Computed values

- wurtzite AlN [P63mc], B on Al's site next to Hf on Al's site, in its lowest form at each charge: DD-r²SCAN (remark: not checked against measurements) lowest principal value of the elastic dipole (positive if it expands the crystal) (charge 0) -7.5 eV, middle principal value of the elastic dipole (positive if it expands the crystal) (charge 0) -0.7 eV, highest principal value of the elastic dipole (positive if it expands the crystal) (charge 0) 3.6 eV
- germanium, boron–lithium complex (B<sub>Ge</sub>–Li<sub>i</sub>), at the measured lattice, charge 0, atom: B with 4 Ge at 2.15 to 2.19 Å and 1 Li at 2.29 Å, part of the defect: r²SCAN ΔSCF (remark: such values missed their lab check, which had only other elements; one k-point can split like atoms by about 0.3 eV) core-level B 1s binding-energy shift (relative to B on Ge's site at charge -1) 0.42 eV, initial-state part of the B 1s shift (relative to B on Ge's site at charge -1) 0.44 eV, final-state (screening) part of the B 1s shift (relative to B on Ge's site at charge -1) -0.02 eV
- the transition state of the gas-phase protolysis Ta(CH3)3Cl2 + HI → Ta(CH3)2Cl2I + CH4, singlet path: ωB97X-D3(BJ) Ta-C distance (breaking bond) 2.27 Å, Ta-C Mayer bond order (breaking bond) 0.87, H-I distance (breaking bond) 1.72 Å, H-I Mayer bond order (breaking bond) 0.69, Ta-I distance (forming bond) 3.25 Å, Ta-I Mayer bond order (forming bond) 0.33
- rhombohedral lead zirconate titanate 50/50 [R3m], substitutional cobalt impurity at the titanium site: DD-RSH-CAM distance from the Co atom to its nearest neighbour, O (charge +4) 1.92 Å, displacement of the Co atom from the lattice site (charge +4) 0.26 Å, distance from the Co atom to its nearest neighbour, O (charge +3) 1.93 Å, displacement of the Co atom from the lattice site (charge +3) 0.16 Å, distance from the Co atom to its nearest neighbour, O (charge -1) 1.88 Å, displacement of the Co atom from the lattice site (charge -1) 0.06 Å
- hexagonal Ti<sub>2</sub>AlN [P6<sub>3</sub>/mmc], substitutional rhodium impurity at the titanium site: r²SCAN (remark: not checked against measurements) solution energy (against bulk Rh and bulk Ti) 1.97 eV
- cubic boron monoarsenide [F-43m], vacancy-assisted diffusion of substitutional zirconium on boron sites, path: the lowest for long-range travel, charge -2: HSE (remark: a rival form or path lies close; not checked against measurements) migration volume (positive if pressure raises the barrier) -0.8 Å³, slope of the migration barrier with tensile biaxial strain in the (001) plane (minimum over orientations) -197 meV/%, slope of the migration barrier with tensile biaxial strain in the (001) plane (maximum over orientations) 154 meV/%, slope of the migration barrier with tensile strain under uniaxial stress along [110] (minimum over orientations) -186 meV/%, slope of the migration barrier with tensile strain under uniaxial stress along [110] (maximum over orientations) 145 meV/%
- amorphous phase of In-Ga-Zn-O with 10:1:1 cation stoichiometry, O atom (bonded to 3 In and 1 Zn at 1.89 to 2.37 Å), defect-free, quenched sample 7: r²SCAN (remark: such values missed their lab check; a learned potential made the glass) quadrupole coupling C_Q of ¹⁷O 2.48 MHz, field-gradient asymmetry η 0.35
- β-gallia [C2/m], zirconium–vacancy complex (Zr<sub>Ga</sub>–Va<sub>Ga</sub>), on the Ga site with 4 O neighbours at a mean 1.84 Å and the Ga site with 4 O neighbours at a mean 1.84 Å, net spin 2 μB at charge 0 and 1 μB at charge -1: r²SCAN (remark: it has rearranged away from the named sites; one charge is never the lowest (negative U); such barriers missed their lab check, and real ones can be far lower) classical capture barrier from the configuration-coordinate curves (electron capture at charge 0) 0.87 eV
- F migration toward the interior of RuAl at its Al/Ru-terminated (110) facet, the most weakly bound atom of an adsorbed layer of 5.3 F atoms/nm² (4 per cell), with the others left on the surface, from its most stable site on the surface to that up to 2.15 Å deep: rev-vdW-DF2 + harmonic transition-state theory (remark: not checked against measurements) log10 of the rate constant in s⁻¹ (200 °C) -30.4, log10 of the rate constant in s⁻¹ (300 °C) -23.0, log10 of the rate constant in s⁻¹ (400 °C) -17.8
- hexagonal La2O3 [P-3m1], N on O's site next to Zr on La's site, charge +1, spin 1/2, on the O site with 6 La at a mean 2.73 Å, about C1 symmetry, nucleus: La with 7 O at 2.35 to 2.79 Å, 4.85 Å from the atom with the most spin: r²SCAN on HSE06 geometries (remark: this charge is never the stable one) net spin on the atom (in its Voronoi cell) 0.002 electrons
- amorphous-state GaF<sub>3</sub>, reaction Ga(Me2amd)2* + F* + H(Me2amd)(g) → Ga(Me2amd)3* + HF(g) (Me2amd = N,N'-dimethylacetamidinate) at a top Ga atom (originally bonded to 5 F), 1.39 nm² cell: r²SCAN+rVV10 (remark: not checked against measurements; a state may be metastable; crowded by its periodic images; one site of one small amorphous model) reaction energy of the ligand's uptake 0.28 eV
- N on O's site with added H near the interface of amorphous Al2O3 on amorphous InGaZn4O7, 2.2 Å into the amorphous InGaZn4O7 from interface 1: HSE (remark: one site in one model; includes a wider rearrangement of the stack; the passivant doesn't stay bonded at the defect; an unsure charge correction; its depth differs with its charge; not checked against measurements) binding energy (positive if bound) relative to a free H atom (Fermi level at the VBM of amorphous InGaZn4O7) 4.77 eV
- Ge–Si oxidation reaction between HO<sub>2</sub>⁻ and the Ge(OH)<sub>2</sub>F–SiH<sub>3</sub> molecular cluster model of SiGe in aqueous solution, 3 further explicit waters, etchant at 1 mol/L, multistep oxidation: PBE0-D3(BJ)/SMD//B3LYP-D4 (remark: this method missed its lab check) Gibbs energy of the second transition state relative to the separated reactants (Si-O forms and Ge-O breaks, 25 °C) 12.9 kJ/mol, Gibbs energy of the third transition state relative to the separated reactants (Ge-O forms, Ge-Si breaks, O-O breaks and H transfer, 25 °C) -2.9 kJ/mol
- hydroxylated α-Al2O3(0001), with 15.3 bridging OH per nm², C atom (in a molecule with no bond to the surface; bonded to H, 2 C and Ru; one of 4 alike) of intact adsorbed tricarbonyl(1,3-cyclohexadiene)ruthenium, coverage 0.73 per nm²: PBEsol ΔSCF on r²SCAN+rVV10 geometries (remark: not checked against measurements) core-level C 1s binding-energy shift (relative to C bonded to H, 2 C and Ru in gaseous Ru(chd)(CO)3, a mean over 4 such atoms) -1.26 eV
- amorphous gallium zinc oxide with an atomic Ga:Zn ratio of 1:2, O atom (bonded to 2 Ga and 1 Zn; 3.62 Å from the defect) at an O vacancy (charge 0; the missing O was bonded to 1 Ga and 3 Zn; nearest metals Ga at 1.4 Å, Zn at 2.0 Å, Zn at 2.4 Å, Zn at 2.5 Å and Ga at 3.4 Å): r²SCAN (remark: not checked against measurements; a learned potential made the glass; includes a lasting rearrangement of the glass; with the core hole its sign may differ) initial-state O 1s binding-energy shift (relative to its element's mean in the defect-free film) 0.03 eV, initial-state O 1s binding-energy shift (relative to the same atom without the defect) -0.08 eV
- amorphous gallium zinc oxide with an atomic Ga:Zn ratio of 1:1, Zn atom (bonded to 4 O; 3.98 Å from the defect) at an O vacancy (charge +2; the missing O was bonded to 4 Zn; nearest metals Zn at 1.8 Å, Zn at 2.1 Å, Zn at 2.4 Å, Zn at 2.5 Å and Ga at 3.0 Å): LAK on r²SCAN geometries (remark: such values missed their lab check; a learned potential made the glass) quadrupole coupling C_Q of ⁶⁷Zn 21.0 MHz
- clean (111) surface of platinum, one impact of a neutral 4 eV Xe atom, incident at 45° from the normal, on a line that passes 0.89 Å from Pt at the top and 1.11 Å from Pt at the top, slab at 0 K, depths below the host's highest atom, negative above it: r²SCAN molecular dynamics (remark: one trajectory, not a mean) gain in potential energy (at 1.3 fs) -0.06 eV, gain in potential energy (at 27.2 fs) -0.10 eV, gain in potential energy (at 53.6 fs) -0.12 eV, gain in potential energy (at 80.1 fs) -0.03 eV, gain in potential energy (at 107.2 fs) 0.35 eV, gain in potential energy (at 136.4 fs) 1.44 eV
- B–O bond scission by F⁻(aq) in the B(OH)<sub>2</sub>–OSi(OH)<sub>3</sub> cluster model of borosilicate glass, 2 further explicit waters, etchant at 1 mol/L, associative path: PBE0-D3(BJ)/SMD//B3LYP-D4 (remark: this method missed its lab check) Gibbs energy barrier at 25 °C (largest rise from the reactants or any minimum reached first) 74.5 kJ/mol, log10 of the Eyring rate per bond in s⁻¹ (25 °C, 1 mol/L of etchant) -0.3
- HF-induced Si–Si bond scission in the silicon model cluster Si(OH)<sub>3</sub>–SiF<sub>3</sub> in the aqueous phase, 3 further explicit waters, etchant at 1 mol/L, associative path: LC-ωPBE-D3(BJ)/SMD//B3LYP-D4 (remark: this method missed its lab check; the change with temperature is unreliable) log10 of the Eyring rate per bond in s⁻¹ (80 °C, 1 mol/L of etchant) 3.3
- [Co(HSO<sub>4</sub>)(H<sub>2</sub>O)<sub>5</sub>]²⁺(aq) ⇌ [Co(SO<sub>4</sub>)(H<sub>2</sub>O)<sub>5</sub>]⁺(aq) + H⁺(aq), ligand, in any protonation state: sulfate: r²SCAN-D4/SMD//B3LYP-D4 with 12 explicit outer waters (remark: the same calculation in ωB97M-V/SMD missed its lab check; the method's mean absolute error on like measurements is 2.6 log units) pKa at 25 °C -8.9
- H interstitial in 3:1:2 (In:Si:Zn) amorphous In-Si-Zn oxide, mean over sites: HISS (remark: a learned potential made the glass; not checked against measurements; some of its traps are shallow in r2SCAN, and may ionise in a larger cell) transition level below conduction band (+1/-1) -0.23 eV, transition level below conduction band (+1/-1, after any downhill hop at each charge) -0.23 eV
- ordered Hf<sub>0.5</sub>Zr<sub>0.5</sub>O<sub>2</sub> [Pc], fluorine–scandium complex (F<sub>O</sub>–Sc<sub>Hf</sub>), an ordered alloy, in its lowest form at each charge: HSE (remark: its two charges lie on unlike sites or axes; not checked against measurements) transition level above valence band (-1/-2) 5.51 eV, pressure coefficient of the transition level's height above the valence band (-1/-2) 19 meV/GPa, pressure coefficient of the transition level's depth below the conduction band (-1/-2) -8 meV/GPa
- gaseous Sn(OH)(dmap), name: (1-dimethylamino-2-propoxo)(hydroxo)tin: binary-encounter-Bethe (BEB) theory on G0W0 levels//ωB97X-D3(BJ) (remark: not checked against measurements) electron-impact ionization rate coefficient (Maxwellian electrons, kT = 2 eV) 7.9e-16 m³/s, electron-impact ionization rate coefficient (Maxwellian electrons, kT = 3 eV) 5.7e-15 m³/s, electron-impact ionization rate coefficient (Maxwellian electrons, kT = 5 eV) 3.5e-14 m³/s, electron-impact ionization rate coefficient (Maxwellian electrons, kT = 10 eV) 1.7e-13 m³/s
- CHC(CF<sub>3</sub>)(O)O(ads) → CHC(CF<sub>3</sub>)O(ads) + O(ads) on the Ir(100) surface: rev-vdW-DF2 (remark: this method missed its lab check; the barrier may be too low, as DFT didn't follow the whole path) activation barrier from the adsorbed reactant 0.15 eV